bare amorphous Al2O3, N atom (bonded to 2 H and C, and to Al of the surface) of intact adsorbed aniline, coverage 0.90 per nm²
functional: HSE06 ΔSCF on r2SCAN+rVV10 geometries
remark: not checked against measurements; one small patch, and a learned potential made the glass
N 1s CLS vs. N bonded to 2 H and C in gaseous benzenamine: 2.01 eV

wurtzite aluminum nitride, pair made of an Y dopant on an Al site and a N-site vacancy, charge 0, spin 1/2, about Cs symmetry, nucleus: N with 4 Al at 1.87 to 1.89 Å, 4.18 Å from the atom with the most spin, mean of 2 alike
functional: DD-PBE0 on HSE06 geometries
isotropic hyperfine parameter A_iso of ¹⁴N: 8.29 MHz
dipolar hyperfine coupling T of ¹⁴N (A∥ = A_iso + 2T): 1.09 MHz
C_Q(¹⁴N): -0.08 MHz
spin density integrated over the atom's Voronoi cell: 0.021 electrons

nitrogen vacancy with an added hydrogen atom near the interface of Si3N4 deposited on the polar faces of Al0.25Ga0.75N, interface 1: metal-face Al0.25Ga0.75N(0001)/Si3N4, 1.4 Å into Al0.25Ga0.75N
functional: DFT-r2SCAN
remark: one site in one model; the passivant doesn't stay bonded at the defect; its depth differs with its charge; this method missed its lab check
equilibrium N-H bond length, charge state +2: 1.033 Å
N-H stretch harmonic vibrational frequency in the +2 charge state: 3168 cm⁻¹
N-H stretch wavenumber with anharmonic correction, charge +2: 2935 cm⁻¹
harmonic ν(N-D) at q = +2: 2315 cm⁻¹
ν_anh(N-D), charge +2: 2191 cm⁻¹

diamond cubic silicon, pair made of a substitutional Au impurity and a substitutional Sn impurity, charge 0, spin 1/2, about Cs symmetry, nucleus: Si with 3 Si at 2.32 to 2.37 Å and 1 Au at 2.40 Å, with the most spin, mean of 2 alike
functional: DFT-HSE06
remark: the isotropic part lacks core polarization
²⁹Si Fermi contact term: -91.4 MHz
axial component b of the ²⁹Si hyperfine tensor (A∥ = a + 2b): -24.2 MHz

α-cristobalite SiO2(101) with 4.9 single silanols per nm², band of the bend of OH bonded to Si (mixed with the Si-O stretch of OH bonded to Si; motion of the slab's own bonds; the lower in wavenumber of 2 such; 2 modes per cell) at the reacting site after the step O-SiMe3* + AlCl3 → O-AlCl2* + SiMe3Cl (earlier: SiMe3(NMe2) binds at O-H and loses NMe2 as HNMe2), 1.6 nm² cell
functional: r2SCAN+rVV10
remark: such values missed their lab check in r2SCAN+rVV10; the product may have lower forms
harmonic freq. (intensity-weighted avg.): 877 cm⁻¹

hexagonal lanthanum oxide (P-3m1), Cu dopant on a La site, charge 0, atom: O with 3 La at 2.27 to 2.33 Å, 2.5 Å from the defect
functional: DFT-r2SCAN
O Bader charge q (ground state): -1.33 e
change in O Bader charge relative to the perfect crystal: 0.04 e

antipolar orthorhombic (Pbca) Hf0.5Zr0.5O2, clamped to the polar phase's (101) plane at -1% biaxial strain, in its own lowest orientation, one quasi-random Hf16Zr16O64 cell
functional: r2SCAN+rVV10
cell volume normalized per cation site: 32.99 Å3
mean in-plane stress (tensile positive): -2.9 GPa

pristine Cu2O (111) facet, Si atom (in H8NSi3; bonded to 3 H and N) of reacted trisilylamine (split into H8NSi3 (on Cu and O) and H (on Cu)), adsorbed at an areal density of 0.81/nm²
functional: HSE06 ΔSCF on r2SCAN+rVV10 geometries
remark: not checked against measurements; another termination may be more stable; the surface is metastable, as it has a lower form; other products may be lower
ΔBE(Si 2p3/2) vs. Si bonded to 3 H and N in SiH3(NSi2H6)(g): -0.59 eV

wurtzite Zn0.67Mg0.33O with 16.7% Ca on the cation sublattice, stress-free, Zn24Mg16Ca8O48 SQS supercell, one configuration
functional: DFT (LDA)
remark: not checked against measurements
static dielectric tensor component ε_11 = ε_22 at constant strain (3 ∥ c): 7.42
c-axis static dielectric constant, strain-clamped: 9.06

N diffusion along the Σ17 (410)[001] symmetric tilt grain boundary in fcc Cu
functional: RPBE
remark: the same calculation in r2SCAN missed its lab check
energy change on segregation from the lowest-energy site in bulk Cu (negative if energetically favourable): -0.84 eV

In2O3 in the amorphous phase, O atom (bonded to 4 In; 3.27 Å from the defect) at interstitial H (charge -1; as a hydroxyl; nearest metals In at 2.6 Å, In at 2.7 Å, In at 2.7 Å, In at 2.8 Å and In at 2.9 Å)
functional: DFT-r2SCAN
remark: not checked against measurements; a learned potential made the glass; it may ionize in a larger cell; metals trap two of the electrons, and in HSE06 such forms are almost never as stable as charge +1; includes a lasting rearrangement of the glass; without the cell's charged background, about 0.2 eV higher per unit of positive charge; with the core hole its sign may differ
O 1s BE shift (initial state only) vs. mean O BE of the defect-free film: 0.24 eV
O 1s binding energy shift in the initial-state approximation, relative to the same atom without the defect: -0.26 eV

N replacing O near the interface between an Al2O3 overlayer and GaN(0001), 1.8 Å into amorphous Al2O3 from interface 2 (N face, (000-1), of GaN), site bonded to 3 Al
functional: DFT-HSE06
remark: one site in one model; a metastable level; this method missed its lab check; includes rebonding
total mass-weighted displacement, +1/0: 9.0 amu^½ Å

amorphous ternary oxide containing gallium and zinc in a mole ratio of 1 to 1, Ga atom (bonded to 4 O; 3.27 Å from the defect) at interstitial H (charge -1; as H on metal; nearest metals Zn at 1.7 Å, Zn at 1.7 Å, Zn at 3.2 Å, Ga at 3.3 Å and Ga at 3.3 Å)
functional: HSE06 on r2SCAN geometries
remark: such values missed their lab check; a learned potential made the glass; usually not the lowest form at this charge
⁷¹Ga quadrupole coupling constant (C_Q): 16.7 MHz

diamond (carbon), migration of the N_C–V_C pair, path: the lowest for long-range travel, charge -1
functional: DFT-HSE06
remark: a change of spin could lower the barrier
activation barrier for hopping: 6.77 eV

Pca2₁ HfO2 with Sc on 6.25% and P on 6.25% of the cation sites, zero external stress, one Hf28Sc2P2O64 SQS supercell, one domain, index 1 for the long axis and 3 for the polar axis, pointing along P relative to fluorite
functional: DFT-PBEsol
remark: not checked against measurements; uncertain, as one strain is very soft
piezoelectric strain constant d33: -1.9 pm/V
piezoelectric strain constant d31: -3.6 pm/V
piezoelectric strain constant d32: -3.5 pm/V
piezoelectric strain constant d15: -6.6 pm/V
piezoelectric strain constant d24: 12.4 pm/V

gaseous AsHF2, name: difluoroarsine
functional: binary-encounter-Bethe (BEB) theory on G0W0 levels//ωB97X-D3(BJ)
remark: this method missed its lab check
total electron ionization (EI) cross-section maximum: 5.95 Å²

16.7 cation% Y-doped layered hexagonal AlN (buckling suppressed, dopants filling complete columns parallel to c), Al40Y8N48 supercell, zero stress
functional: HSE06 on r2SCAN+rVV10 geometries
remark: this method missed its lab check
calculated energy band gap (counting any defect levels): 2.74 eV

bilayer of BiTeI (Te-Bi-I from the bottom) on BiTeI (I-Bi-Te from the bottom) in AcB BcA stacking, sites labeled bottom to top, uppercase for anions and lowercase for cations
functional: DFT (LDA)
remark: not checked against measurements
energy relative to AcB CaB stacking: 138.04 meV per unit cell
interlayer distance between facing atomic planes: 3.865 Å

lanthanum interstitial in amorphous ZrSiO4, charge q = +2, E_F − E_VBM = E_g/2, mean of the per-cell minimum-energy sites
functional: DD-PBE0 on r2SCAN geometries
remark: not checked against measurements; a learned potential made the glass; charge or spin leaves the guest in some cells
solution energy relative to a free La atom: -8.91 eV

beta-Si3N4 (P63/m), B on Si's site next to Si on N's site, charge +1, spin 1/2, on the N site with 3 Si at a mean 1.73 Å, about C1 symmetry
functional: r2SCAN on HSE06 geometries
net spin magnetization summed over all B sites: 0.14 electrons
net spin magnetization summed over all N sites: 0.41 electrons
net spin magnetization summed over all Si sites: 0.45 electrons

amorphous 2:3:1 indium-gallium-zinc oxide, In atom (neighbours O at 2.09, 2.14, 2.16, 2.21 and 2.47 Å; H at 1.96 Å; nearest metal Zn at 2.97 Å; 1.96 Å from the defect) at interstitial H (charge -1; as H on metal; nearest metals In at 2.0 Å, In at 2.0 Å, Ga at 2.6 Å, Zn at 3.2 Å and In at 3.3 Å)
functional: HSE06 on r2SCAN geometries
remark: such values missed their lab check, which had only other elements; a learned potential made the glass; usually not the lowest form at this charge
C_Q(¹¹⁵In): 217 MHz
quadrupole asymmetry parameter η: 0.44

the reaction Ir(Me-amd)(CO)2* → Ir(CH3NC(CH3)NCH2)(CO)2* + H* on Ir(111) precovered with 6.2 CN per nm², 1.61 nm² cell, Me-amd: N,N'-dimethylacetamidinate
functional: r2SCAN+rVV10//rev-vdW-DF2
remark: this method puts whole depositions too far uphill; the layer rearranges into a higher form than its reference, and a lower one may exist; the search may have missed a lower arrangement of the layer
reaction energy relative to isolated adsorbed species, without coadsorbate interactions: 0.75 eV

zinc-blende gallium phosphide, pair made of a Te dopant on a P site and a P-site vacancy, charge +1, spin 1/2, about C1 symmetry, nucleus: P with 4 Ga at 2.35 to 2.36 Å, 5.91 Å from the atom with the most spin
functional: DD-PBE0 on HSE06 geometries
remark: this charge is never the stable one; the isotropic part lacks core polarization
isotropic ³¹P hyperfine coupling constant: 93.9 MHz
dipolar ³¹P hyperfine coupling T (A∥ = A_iso + 2T): 9.81 MHz

amorphous In-Ga-Zn oxide (In:Ga:Zn = 1:4:1), Ga atom (bonded to 4 O; 3.40 Å from the defect) at interstitial H (charge -1; as H on metal; nearest metals Zn at 1.7 Å, In at 1.8 Å, Ga at 2.8 Å, Ga at 2.9 Å and Ga at 3.4 Å)
functional: LAK on r2SCAN geometries
remark: such values missed their lab check; a learned potential made the glass; usually not the lowest form at this charge
⁷¹Ga quadrupole coupling constant (C_Q): 14.9 MHz

initially bare HfN(100), after adsorbing 4.9 F per nm², removal of one surface atom as HfF4(g), 0.81 nm² cell
functional: RPBE//r2SCAN+rVV10
remark: not checked against measurements; an upper bound; r2SCAN+rVV10's magnetism here may be an artefact
lowest removal energy found among the sites, with any ligands supplied by the surface: 4.19 eV

α-molybdenum trioxide, Se dopant on an O site, Wyckoff position 4c, coordinated by 1 Mo at an average distance of 1.67 Å
functional: r2SCAN+rVV10 with HSE06 band edges
remark: not converged with the cell's size; an unsure finite-size correction; a lower state may be missing
ZPL (e⁻ capture at q = +6): 1.64 eV
Franck-Condon shift d_FC for capture of an electron by a center of charge +6: 0.31 eV
average phonon energy for electron capture in charge state +6: 62 meV
lower bound to the Huang-Rhys S factor for electron capture at a centre in charge state +6: 5.0
classical electron capture barrier ΔE_b (initial charge +6): 1.40 eV
emission linewidth at 300 K for electron capture by the +6 charge state: 0.36 eV

first transition state in the aqueous cleavage of the Al-O bond of Al(OH)2(H2O)-OAl(OH)2(H2O) (a cluster model of Al2O3) by oxalic acid, 3 further explicit waters, etchant at 1 mol/L, a path on which the metal first binds the new group; at this point: Al-O forms
functional: ωB97M-V/SMD//B3LYP-D4
Wiberg index of the scissile Al–O bond to the leaving group: 0.47
intrinsic atomic orbital (IAO) charge on the Al center: 1.53 e
IAO partial charge of the leaving oxygen atom: -0.88 e
Wiberg bond index of the forming Al–O bond: 0.14

trigonal Al3Ni2 (P-3m1), Y dopant on an Al site, lowest-energy inequivalent site, rich limits bounded by the elemental phases or spontaneous vacancy formation, competing compounds not considered
functional: RPBE on r2SCAN geometries
remark: not checked against measurements
Y impurity formation energy in the Ni-rich limit, referenced to bulk Y: 0.59 eV
Y impurity formation energy in the Al-rich limit, referenced to bulk Y: 1.58 eV

4H-silicon carbide, pair made of a Cl dopant on a C site and a Ti dopant on a Si site, 4H polytype, charge +1, spin 1, on the quasi-cubic site of C and the quasi-cubic site of Si, about Cs symmetry, nucleus: C with 4 Si at 1.87 to 1.89 Å, 5.98 Å from the atom with the most spin
functional: DD-PBE0 on HSE06 geometries
remark: the ground state is unsure
isotropic ¹³C hyperfine coupling constant: 14.2 MHz
axial component b of the carbon-13 hyperfine tensor (A∥ = a + 2b): 0.68 MHz
spin density integrated over the atom's Voronoi cell: 0.026 electrons

product complex of the gas-phase ligand exchange V(N(CH3)2)4 + AlH3 → VH(N(CH3)2)3 + AlH2(N(CH3)2), spin doublet
functional: PW6B95-D3(BJ)//ωB97X-D3(BJ)
remark: not checked against measurements
enthalpy relative to the separated reactants at 298 K: -140.3 kJ/mol

monoclinic HfO2 (P21/c), Al on Hf's site next to W on Hf's site, charge -2, spin 3/2, about C1 symmetry, nucleus: Hf with 7 O at 2.02 to 2.27 Å, 3.36 Å from the atom with the most spin
functional: DD-PBE0 on HSE06 geometries
spin density integrated over the atom's Voronoi cell: 0.011 electrons

Nb(110) with adsorbed CF2 and no other surface species or termination layer, coverage 0.81 per nm², reacted: split into CF (on Nb) and F (on Nb), 1 C-F bond opened
functional: r2SCAN+rVV10
remark: this method missed its lab check; other products may be lower
ΔE_ads, reactive, from the gas phase (exothermic < 0): -5.85 eV